First-principles data

1. CH2CO on Mo(110): detailed balance with unit sticking on rev-vdW-DF2 (remark: this method missed its lab check on binding energies) log10 of the desorption rate constant in s⁻¹ (200 °C) -11.5, log10 of the desorption rate constant in s⁻¹ (300 °C) -6.4, log10 of the desorption rate constant in s⁻¹ (400 °C) -2.9
2. Al(C2H5)2F adspecies on the Al termination of RuAl(100): detailed balance with unit sticking on r²SCAN+rVV10//rev-vdW-DF2 (remark: the same calculation in rev-vdW-DF2 missed its lab check on binding energies) log10 of the desorption rate constant in s⁻¹ (200 °C) -5.5, log10 of the desorption rate constant in s⁻¹ (300 °C) -1.3, log10 of the desorption rate constant in s⁻¹ (400 °C) 1.7
3. TaI5 adsorbed on Si-terminated TaSi2(10-12): detailed balance with unit sticking on rev-vdW-DF2 (remark: this method missed its lab check on binding energies; some starts fell apart, so it may be short-lived) log10 of the desorption rate constant in s⁻¹ (200 °C) -11.2, log10 of the desorption rate constant in s⁻¹ (300 °C) -6.2, log10 of the desorption rate constant in s⁻¹ (400 °C) -2.6
4. adsorbed cyclo[CH2CH2CH2CH2CH2] on the Si-terminated tetragonal MoSi2(112) surface: detailed balance with unit sticking on r²SCAN+rVV10//rev-vdW-DF2 (remark: the same calculation in rev-vdW-DF2 missed its lab check on binding energies) log10 of the desorption rate constant in s⁻¹ (200 °C) 11.5, log10 of the desorption rate constant in s⁻¹ (300 °C) 12.2, log10 of the desorption rate constant in s⁻¹ (400 °C) 12.6